{"compound": "Zr2Co on 3C-SiC(110)", "method": "r2SCAN", "interface energy [J/m²]": 0.98}
{"compound": "zirconia (210) (Pca21)/titanium aluminide (101) (P4/mmm) stack", "method": "r²SCAN+rVV10", "remark": "this method missed its lab check", "electronic permittivity of the film along the normal": 5.00}
{"compound": "Fm-3m ZrO2(111) on Cmc21 Ag2GeS3(100)", "method": "r²SCAN+rVV10", "work of separation [J/m²]": 0.40, "shortest distance across [Å]": 2.38, "interface dipole [eV]": -0.20}
{"compound": "Ba2NF (10-14) (R-3m) on a CZTSe (001) (I-4) substrate", "method": "r²SCAN+rVV10 with HSE06 band edges", "valence offset (film less substrate) [eV]": -0.46, "conduction offset (film less substrate) [eV]": 0.61}
{"compound": "film of crystalline titanium nitride on alumina, with 2 O/nm² at the interface", "method": "r²SCAN with HSE06 band edges", "remark": "a learned potential made the glass; doubtful", "hole barrier [eV]": 3.692}
{"compound": "MoIr/3C-SiC (100) contact", "method": "r²SCAN with HSE06 band edges", "remark": "this method failed its lab check", "electron barrier [eV]": 0.68, "hole barrier [eV]": 1.55}
{"compound": "europium/InAlAs2 (110) contact", "method": "r2SCAN", "interface energy [J/m²]": -3.15}
{"compound": "tungsten monoboride/N-terminated diamond (100) contact", "method": "r2SCAN", "interface energy [J/m²]": 4.43}
{"compound": "platinum (111) (Fm-3m)/zinc tungstate (010) (P2/c) stack", "method": "r²SCAN+rVV10", "shortest distance across [Å]": 2.20, "interface dipole [eV]": 0.80}
{"compound": "MgCu2/indium phosphide (110) contact", "method": "r2SCAN", "interface energy [J/m²]": 0.40}
{"compound": "ScCo on 3C-SiC(110)", "method": "r2SCAN", "interface energy [J/m²]": 1.02}
{"compound": "Gd2BiO2 (103) (I4/mmm)/PdCoO2 (01-12) (R-3m) stack", "method": "r²SCAN+rVV10", "work of separation [J/m²]": 1.47, "shortest distance across [Å]": 1.92, "contact potential [eV]": -1.10}
{"compound": "V2GaC (0001) (P63/mmc)/yttrium phosphate (110) (I41/amd) stack", "method": "r²SCAN+rVV10", "shortest distance across [Å]": 2.11, "interface dipole [eV]": 1.25}
{"compound": "ML WSSe (S side down) in contact with Td-WTe2", "method": "r²SCAN+rVV10 with HSE06 band edges", "remark": "this method failed a lab check: a barrier's change between two contacts, against spectra", "electron barrier [eV]": 0.57, "hole barrier [eV]": 1.36}
{"compound": "zinc sulfide (110) (F-43m)/calcium telluride (100) (Fm-3m) stack", "method": "r²SCAN+rVV10", "work of separation [J/m²]": 0.30, "shortest distance across [Å]": 2.76, "interface dipole [eV]": 0.70}
{"compound": "dinickel silicide/silicon (111) contact, with interfacial Al", "method": "r2SCAN", "interface energy [J/m²]": 0.34}
{"compound": "germanium–In0.1875Al0.8125As0.75P0.25 heterointerface, strained to Ge (110)", "method": "HSE06 + spin-orbit coupling", "remark": "this method failed a lab check: barrier for electrons", "electron barrier from the first layer into the second [eV]": 0.047}
{"compound": "titanium ditelluride (0001) (P-3m1) deposited on potassium lanthanum sulfide (0001) (R-3m)", "method": "r²SCAN+rVV10 with HSE06 band edges", "remark": "this method failed a lab check: a barrier's change between two metals on one substrate", "electron barrier [eV]": 3.10, "hole barrier [eV]": 0.35}
{"compound": "I-42d ZnSnAs2(110) on P63/mmc MoS2(0001)", "method": "r²SCAN+rVV10 with HSE06 band edges", "valence offset (film less substrate) [eV]": 0.50, "conduction offset (film less substrate) [eV]": -0.31}
{"compound": "HfSi2 on InAs(001)", "method": "r²SCAN with HSE06 band edges", "remark": "this method failed a lab check: a barrier's change between two contacts on one III–V crystal; this method failed a lab check: a barrier's change between two nitrides or other such compounds on Si or Ge", "electron barrier [eV]": -0.39, "hole barrier [eV]": 0.64}
{"compound": "aluminum (100) (Fm-3m)/antimony trisulfide (100) (Pnma) stack", "method": "r²SCAN+rVV10", "remark": "this method failed a lab check: work of separation", "work of separation [J/m²]": 0.94}
{"compound": "germanium–SiGe (Ge fraction 0.40625) heterointerface, strained to Si0.25Ge0.75 (110)", "method": "HSE06 + spin-orbit coupling", "electron barrier from the first layer into the second [eV]": -0.183, "hole barrier from the first layer into the second [eV]": 0.479, "computed first layer's gap [eV]": 0.646, "computed second layer's gap [eV]": 0.942}
{"compound": "crystalline Ti3TaC4 on amorphous ZrO2", "method": "r2SCAN", "remark": "a learned potential made the glass", "work function of the parted electrode [eV]": 3.812, "unrelaxed work of separation [J/m²]": 1.788}
{"compound": "SrPd5 (0001) (P6/mmm)/molybdenum disulfide (0001) (P63/mmc) stack", "method": "r²SCAN+rVV10", "shortest distance across [Å]": 2.26, "interface dipole [eV]": -0.94}
{"compound": "film of Ga3Co on alumina", "method": "r2SCAN", "remark": "a learned potential made the glass; this method failed a lab check: effective work function on HfO₂", "effective work function [eV]": 4.128}
{"compound": "Pm-3m NiAl(110) on Pnma LaLuO3(100)", "method": "r²SCAN+rVV10", "remark": "this method failed a lab check: work of separation", "work of separation [J/m²]": 1.65}
{"compound": "Ti0.7Sc0.3O1.85/In2AsP", "method": "dielectric-dependent PBE0", "remark": "a learned potential made the glass; this method failed its lab check", "computed insulator gap [eV]": 4.880}
{"compound": "hafnium disilicide/4H-SiC (000-1) contact", "method": "r2SCAN", "interface energy [J/m²]": 1.69}
{"compound": "Mg on ZnSe(001)", "method": "r²SCAN with HSE06 band edges", "remark": "this method failed a lab check: a barrier's change between two contacts on one III–V crystal; this method failed a lab check: a barrier's change between two nitrides or other such compounds on Si or Ge", "electron barrier [eV]": 0.65, "hole barrier [eV]": 1.64, "experiment": "Mg on ZnSe: Schottky barrier for electrons 0.49 eV (300 K, n-type, highest reported value)"}
{"compound": "Pd2B (110) (Pnnm) deposited on Al4SiC4 (10-10) (P63mc)", "method": "r²SCAN+rVV10 with HSE06 band edges", "remark": "this method failed a lab check: a barrier's change between two metals on one substrate", "electron barrier [eV]": 1.03, "hole barrier [eV]": 0.90}
{"compound": "amorphous CaZrO3 on 4H-SiC", "method": "dielectric-dependent PBE0", "remark": "a learned potential made the glass", "computed insulator gap [eV]": 5.852}
{"compound": "K2MgH4 (001) (I4/mmm) on a tin(IV) fluoride (001) (I4/mmm) substrate", "method": "r²SCAN+rVV10 with HSE06 band edges", "valence offset (film less substrate) [eV]": 4.85, "conduction offset (film less substrate) [eV]": 3.91}